DFT results

Q: What does r²SCAN give for gold incorporated on the ruthenium sublattice in CsCl-type RuAl (1 of 16 replaced) (remark: doubtful)?
A: The density of electronic states g(E) within roughly 0.4 eV on either side of the Fermi level is 0.605 states/eV per atom.

Task: estimate the RPBE result for YB2C2 (space group P4/mbm).
Answer: density of electronic states g(E) within roughly 0.4 eV on either side of the Fermi level 0.167 states/eV per atom

Task: estimate the GGA-PBEsol result for a neutral hydrogen interstitial defect in Pt (27-atom supercell) (remark: doubtful).
Answer: density of electronic states g(E) within roughly 0.4 eV on either side of the Fermi level 1.413 states/eV per atom

Q: What does GGA-PBEsol give for NbWSe4 (space group P-6m2)?
A: The density of electronic states g(E) within roughly 0.4 eV on either side of the Fermi level is 0.401 states/eV per atom.

Task: estimate the r²SCAN result for ZnInAl3 (space group P-1).
Answer: density of electronic states g(E) within roughly 0.4 eV on either side of the Fermi level 0.369 states/eV per atom

Task: estimate the GGA-PBEsol result for Li substituting for Cu in CoNiCu (space group P3m1) (11.1% Li).
Answer: density of electronic states g(E) within roughly 0.4 eV on either side of the Fermi level 1.022 states/eV per atom, spin polarization P close to the Fermi level -64.43 %, total spin magnetic moment of the cell 19.57 Bohr magnetons and largest single-site spin moment (m_max) 1.687 Bohr magnetons

Task: estimate the GGA-PBE result for Pd3PtGe2Si2 (space group Pm).
Answer: density of electronic states g(E) within roughly 0.4 eV on either side of the Fermi level 0.276 states/eV per atom and ΔE_mix vs. Pmc21 Pt2GeSi and Pmc21 Pd2GeSi -11.89 meV/atom

Q: What does AM05 give for the neutral molybdenum vacancy in MoAl5 (space group P6322) (48-atom supercell)?
A: The density of electronic states g(E) within roughly 0.4 eV on either side of the Fermi level is 0.245 states/eV per atom.